Computed values

Crystal  Space group  System  Theory  Remark  Result
K$_4$CdZnSn$_2$  Cm  -  r2SCAN  doubtful: the gap is so narrow that the bands may be inverted  reciprocal of the direction-averaged inverse hole effective mass 0.727 mₑ
Mo$_2$GeSe$_6$  C2/m  in the Mo$_2$PtSe$_6$ lattice  r2SCAN+rVV10  -  mean nearest-neighbour distance 2.524 Å; mean bond length between the Ge site and its 6 nearest neighbours 2.534 Å
IrCo5  P-62m  +3.6% shear strain between [1-100] and [0001]  LDA  -  average DOS within approximately ±0.2 eV of the Fermi level 1.462 states/eV per atom; spin polarization near E$_F$ 14.50 %; maximum local spin moment 1.448 Bohr magnetons; strain energy E$_s$ 5.392 meV/atom; shearing stress 4.455 GPa
La$_4$InGa$_3$O$_{12}$  P-1  -  PBEsol  -  reciprocal of the direction-averaged inverse hole effective mass 2.531 mₑ; G$_{VRH}$ 71.65 GPa; VRH Young's modulus 187.8 GPa; ν$_H$ 0.310; longitudinal wave velocity of the polycrystalline aggregate 6.008 km s⁻¹
Mg2Cd2ZnS5  P1  P1 order with 55% unlike pairs  r2SCAN  -  average volume per atom 23 Å³/atom
Mg$_4$RhPd$_2$Ag  R-3m  ε$_{biax}$ = +1% in the (0001) plane  r2SCAN  -  ε$_⊥$ (normal to the (0001) plane) -0.581 %
MgZrGa6  Cm  -  PET-OMAD-S (machine-learned potential)  -  G$_{VRH}$ 27.85 GPa; VRH Young's modulus 75.01 GPa; max. Γ phonon freq. (computed cell) 258.8 cm-1; energy relative to the ordered P4/mmm structure -1.197 meV/atom; ν$_H$ 0.347; longitudinal wave velocity of the polycrystalline aggregate 4.253 km s⁻¹
monoclinic strontium zirconium iridium oxide (Sr2ZrIrO6)  C2/m, no. 12  -  MS-B86bl  -  net magnetic moment μ 0.1 μB per atom
MgCu$_2$ZnO$_4$  Pmm2  in the MgSn$_2$ZnO$_4$ lattice  PBEsol+DMFT  -  maximum PM-phase persistent d-shell moment 0.868 Bohr magnetons; maximum instantaneous local moment of a d shell 0.948 Bohr magnetons
Cd$_4$SeTe$_3$  P3m1  in the Cd$_4$STe$_3$ lattice  r2SCAN  -  elastic constant C$_{33}$ 77.59 GPa; elastic constant C$_{44}$ 11.15 GPa; ν$_H$ 0.373; longitudinal wave velocity of the polycrystalline aggregate 3.369 km s⁻¹; speed of sound (shear waves, polycrystal) 1.514 km s⁻¹; elastic Debye temperature θ$_D$ 158.9 K
Zr$_5$Te$_4$  I4/m  uniaxial strain ∥ [100]: +2%  CHGNet 0.3.0 (machine-learned potential)  -  strain energy E$_s$ 0.921 meV/atom; uniaxial normal stress (compression negative) 0.560 GPa
Ba2MnMoO6  Fm-3m  -  MS0  doubtful: it includes the strain energy of another functional's geometry  heat of formation -2.5 eV/atom
C$_2$H$_6$Zn  P2$_1$/c  -  rVV10  without LO-TO splitting  highest Γ-point phonon frequency 3026 cm-1
BaCu$_2$Ge  P6$_3$/mmc  -  SevenNet-l3i5 (machine-learned potential)  -  average volume per atom 22 Å³/atom
Er3PbB  Pm-3m  -  r2SCAN  -  average volume per atom 25 Å³/atom
Ga$_7$P$_2$As$_3$Sb$_2$  Cm  -  r2SCAN+rVV10  -  heat of formation -0.3 eV/atom
inverse spinel Mg$_2$TiO$_4$  Imma  ε$_{biax}$ = +3% in the (001) plane  PBEsol  -  calculated minimum direct band gap 2.692 eV
MoCr$_4$Al  F-43m  uniaxial strain ∥ [110]: +1.5%  r2SCAN  -  theoretical density 7.191 g/cm3; mean nearest-neighbour distance 2.504 Å; d$_{min}$(Al–first shell) 2.772 Å; longest Al bond length in the first coordination shell 2.934 Å; mean transverse normal strain -0.443 %
Sm$_4$SbSe$_3$  I4/mmm  ε$_{biax}$ = -2% in the (001) plane  HSE06  doubtful: the cells may be in different spin or electronic states, so their differences needn't come from the stated change  average DOS within approximately ±0.2 eV of the Fermi level 0.813 states/eV per atom; spin polarization near E$_F$ 99.90 %; maximum local spin moment 5.747 Bohr magnetons
SnPt$_4$Te$_{10}$  C2/m  at 3 gigapascals  r2SCAN+D3(BJ)  -  length of lattice vector a 22.19 Å; length of lattice vector b 4.038 Å; lattice constant c 8.754 Å; theoretical density 9.711 g/cm3; mean nearest-neighbour distance 2.703 Å; mean bond length between the Te site and its 3 nearest neighbours 2.734 Å
In$_2$GaAl$_2$BAs$_6$  P1  Cm-type order, 50% pairs of dissimilar atoms  PBE0  doubtful: it includes the strain energy of another functional's geometry  energy difference ΔE with respect to the Cm arrangement having 30% dissimilar-atom pairs -2.304 meV/atom
Cu$_6$SnO$_8$  Fm-3m  at 6 gigapascals  rMS-RPBEl  -  average volume per atom 13 Å³/atom
PtNi3S6  R-3  R-3 order with 50% unlike pairs  HSE03  -  average DOS within approximately ±0.4 eV of the Fermi level 0.450 states/eV per atom
Hf3Sc3Rh4In6  Amm2  -  PBEsol  -  average volume per atom 19 Å³/atom